Simulation summary

the aqueous reaction HBr + In(OH)2(SbH2)(H2O) → InBr(OH)2(H2O) + SbH3 (undissociated molecules at 1 mol/L in pure water, no explicit solvent) was studied in PBE0-D3(BJ)/SMD//B3LYP-D4 (remark: checked against only a few measurements), where its G(products) − G(reactants) at 25 °C equals -42.6 kJ mol⁻¹.
the aqueous reaction CH3C(O)OOH + H16OSi10 (SMILES O[SiH]1[SiH]2[SiH2][SiH]3[SiH2][SiH]([SiH2]2)[SiH2][SiH]1[SiH2]3) → CH3COOH + H16O2Si10 (SMILES O[SiH]1O[SiH]2[SiH2][SiH]3[SiH2][SiH]([SiH2]2)[SiH2][SiH]1[SiH2]3) (undissociated species, c = 1 mol/L, pure H2O as implicit solvent only) was studied in ωB97M-V/SMD//B3LYP-D4 (remark: checked against only a few measurements), where its G(products) − G(reactants) at 25 °C equals -502.6 kJ mol⁻¹ and its electronic energy of reaction equals -510.3 kJ mol⁻¹.
Within ωB97M-V/SMD//B3LYP-D4, the aqueous reaction HOOCCOOH + Zn(OH)(OIn(OH)2(H2O))(H2O)2 → In(OH)2(OC(O)(C(O)(OH)))(H2O) + Zn(OH)2(H2O)2 (undissociated species, c = 1 mol/L, pure H2O as implicit solvent only) (remark: checked against only a few measurements) is found to have a G(products) − G(reactants) at 25 °C of 17.1 kJ mol⁻¹ and an electronic energy of reaction of 37.2 kJ mol⁻¹.
Within r2SCAN-D4/SMD//B3LYP-D4, the solution-phase reaction CH3C(O)OOH + SiH(OH)(SiH3)2 → CH3COOH + SiH(OH)(SiH3)(OSiH3) (solvent: water) (undissociated species, c = 1 mol/L, pure H2O as implicit solvent only) (remark: checked against only a few measurements) is found to have a G(products) − G(reactants) at 25 °C of -508.2 kJ mol⁻¹.
the aqueous reaction HF + Y(OH)2(OYF2(H2O))(H2O) → YF3(H2O) + Y(OH)3(H2O) (undissociated molecules at 1 mol/L in pure water, no explicit solvent) was studied in DLPNO-CCSD(T)/CBS//B3LYP-D4 plus ωB97M-V/SMD solvation (remark: checked against only a few measurements; the continuum hydrates HF too weakly), where its G(products) − G(reactants) at 25 °C equals -33.4 kJ mol⁻¹.
the aqueous reaction HF + H8OSi4 (SMILES O[SiH]1[SiH2][SiH2][SiH2]1) → SiHF(OH)(SiH2SiH2SiH3) (undissociated species, c = 1 mol/L, pure H2O as implicit solvent only) was studied in LC-ωPBE-D3(BJ)/SMD//B3LYP-D4 (remark: checked against only a few measurements; the continuum hydrates HF too weakly), where its G(products) − G(reactants) at 25 °C equals -153.5 kJ mol⁻¹.
Within DLPNO-CCSD(T)/CBS//B3LYP-D4 plus ωB97M-V/SMD solvation, the solution-phase reaction H2O + Si(OH)(GeH3)(SiH3)2 → Si(OH)2(GeH3)(SiH3) + SiH4 (solvent: water) (undissociated species, c = 1 mol/L, pure H2O as implicit solvent only) (remark: checked against only a few measurements) is found to have a G(products) − G(reactants) at 25 °C of -95.2 kJ mol⁻¹.
the solution-phase reaction H2O2 + GeH2(GeH3)2 → H2O + GeH(OH)(GeH3)2 (solvent: water) (undissociated species, c = 1 mol/L, pure H2O as implicit solvent only) was studied in LC-ωPBE-D3(BJ)/SMD//B3LYP-D4 (remark: checked against only a few measurements), where its G(products) − G(reactants) at 25 °C equals -351.4 kJ mol⁻¹.